Computed values

Crystal; Symmetry; Method; Remark; Average volume per atom [Å^3/atom]
ZrTiO4; Pmn21; mBEEF; -; 12.9
Ir21AlCd2; Immm; PET-MAD-S 1.6 (machine-learned potential); -; 14.5
ZrTi₂Mn; P4/mmm, #123; DFT (PBEsol); -; 16.0
MgHf₂Ti₃Ni₆; Immm, #71; r2SCAN meta-GGA; -; 14.3
perovskite scandium chromite; -; PET-OMat-S+D3(BJ) (machine-learned potential); not the ground state; 10.2
tin arsenide (SnAs); P6₃/mmc, #194; r2SCAN+D3(BJ); -; 23.8
InGa₄PN₃Sb; Cm, #8; DFT (PBEsol); -; 16.4
NbNiSi; P4/nmm, #129; MACE-MPA-0 (machine-learned potential); -; 13.8
Mn5Co6Si; Immm; DFT (PBEsol); -; 11.0
Rb3AuBr2; Immm; DFT (PBEsol); -; 40.3
Rb₄Al₃In₃; Imm2, #44; r2SCAN meta-GGA; -; 35.4
Cu2CdGeSSe3; Cm; r2SCAN meta-GGA; -; 22.2